{"compound": "Ti₃CN₂", "space_group": "I4/mmm, #139", "method": "PET-MAD-S 1.6 (machine-learned potential)", "V/N [Å^3/atom]": 9.8}
{"compound": "CaPd₂Ge₂", "space_group": "I4/mmm, #139", "method": "DFT (LDA)", "DOS near E_F (about ±0.4 eV) [states/eV per atom]": 0.509}
{"compound": "ordered Ge₀.₅Si₀.₅O₂", "space_group": "Pc, #7", "system": "(010) surface plane, slab thickness = 10.2 Å", "method": "DFT-PBEsol", "IP [eV]": 8.00}
{"compound": "Zn₁₂SeSTe₁₀", "space_group": "P1, #1", "method": "MACE-MPA-0 (machine-learned potential)", "shear sound speed (polycrystalline) [km/s]": 2.000, "elastic Debye temperature θ_D [K]": 218.2}
{"compound": "Sb6SSe4Te4", "space_group": "Cm", "method": "r2SCAN+D3(BJ)", "cell length a [Å]": 7.150, "length of lattice vector b [Å]": 12.37, "c [Å]": 10.25, "ρ [g/cm3]": 5.984, "mean distance to the closest neighbouring atom [Å]": 2.859, "β angle of the conventional unit cell [deg]": 103.5}
{"compound": "Ge₃STe₂", "space_group": "Cm, #8", "system": "(010) surface plane, slab thickness = 4.0 Å", "method": "DFT-PBE", "remark": "doubtful: it includes the strain energy of another functional's geometry", "surface energy [J/m^2]": 0.13}
{"compound": "La₂ScFeO₆", "space_group": "P-6m2, #187", "system": "(11-20) surface plane, slab thickness = 7.6 Å", "method": "r2SCAN+rVV10", "remark": "not the ground state", "highest spin moment of any atom [μ_B]": 3.543}
{"compound": "Al₂Cu", "system": "(110) film, approximately 8 Å thick, with In on the outermost Al sites", "method": "DFT-PBE", "mean distance to the closest neighbouring atom [Å]": 2.515, "thickness d from the bottommost to the topmost atom [Å]": 6.921, "shortest interatomic distance between a substituted site and the remainder of the film [Å]": 2.584}
{"compound": "Hf₅TiC₆", "space_group": "C2/m, #12", "method": "DFT-PBE", "calculated electronic band gap [eV]": 0.00}
{"compound": "orthorhombic SnSe", "space_group": "Pnma, #62", "system": "sheet, 2 ML", "method": "SCAN", "calculated lowest direct bandgap [eV]": 1.170, "lab value": "bulk SnSe (Pnma): smallest direct gap 1.3 eV (bulk)"}
{"compound": "Hf₂VC₃", "space_group": "Immm, #71", "method": "PET-OMat-S (machine-learned potential)", "shear sound speed (polycrystalline) [km/s]": 3.972, "elastic Debye temperature θ_D [K]": 580.9}
{"compound": "thenardite (Na2SO4)", "space_group": "Fddd", "method": "DFT-PBE", "low-frequency dielectric constant": 6.0, "lab value": "static permittivity 7.9 (298 K)"}
{"compound": "Fe₅Co", "space_group": "Cmmm, #65", "system": "(010) surface plane, slab thickness = 17.9 Å", "method": "PET-OMat-S (machine-learned potential)", "surface energy [J/m^2]": 2.54}
{"compound": "Al₃PAs₂", "space_group": "I-4m2, #119", "system": "(100) surface plane, slab thickness = 10.0 Å", "method": "DFT-r2SCAN", "IP [eV]": 5.68}
{"compound": "ordered ZnS₀.₅Se₀.₅", "space_group": "P-4m2, #115", "system": "neutral missing S atom (v_{S}), biaxially strained by -1% in the (001) plane, cell of 32 atoms", "method": "DFT (LDA)", "calculated largest E_g near the Fermi energy [eV]": 1.716, "calculated E_gap (HOMO-LUMO) [eV]": 1.716}
{"compound": "TaSi₂", "space_group": "Fddd, #70", "system": "(001) surface plane, slab thickness = 13.0 Å", "method": "DFT-PBE", "WF [eV]": 4.30, "lab value": "TaSi2 (P6222): work function 4.71 eV (298 K)"}
{"compound": "AlCu", "space_group": "R-3m, #166", "system": "(10-10) surface plane, slab thickness = 4.8 Å", "method": "DFT-PBEsol", "DOS near E_F (about ±0.2 eV) [states/eV per atom]": 0.379}
{"compound": "MnP-type PtGe", "space_group": "Pnma", "system": "(100) surface, 5.7 Å film", "method": "DFT-r2SCAN", "WF [eV]": 5.08}
{"compound": "InGaNAs", "space_group": "R3m, #160", "system": "(11-20) surface plane, slab thickness = 7.6 Å", "method": "DFT-r2SCAN", "IP [eV]": 5.26}
{"compound": "Pt4SiGe", "space_group": "I41/amd", "method": "PET-OMat-S (machine-learned potential)", "V/N [Å^3/atom]": 16.4}
{"compound": "K₂H₄PN", "space_group": "Pm, #6", "method": "DFT-PBE", "V/N [Å^3/atom]": 18.9}
{"compound": "Ge₂MoSiO₆", "system": "sheet", "method": "DFT-PBEsol", "remark": "doubtful: the cell and its end members may not have kept one structure", "mixing enthalpy ΔH_mix with respect to GeMoO₃ and GeSiO₃ in the same 2D structure [meV per atom]": 151.6}
{"compound": "CdZn₂S₂Se", "space_group": "P3m1, #156", "system": "In on the Zn site (In_{Zn}) (next to 3 S and 1 Se), on 1 of 8 sublattice sites", "method": "DFT-PBEsol", "remark": "doubtful", "net spin magnetization integrated over the cell [μ_B]": 0.108, "highest spin moment of any atom [μ_B]": 0.028}
{"compound": "KLuF₄", "space_group": "R-3m, #166", "system": "neutral antisite K on the Lu sublattice (K_{Lu}), pure-element reservoirs, 24-atom supercell", "method": "DFT (LDA)", "remark": "doubtful: it includes the strain energy of another functional's geometry", "formation energy [eV]": 11.94}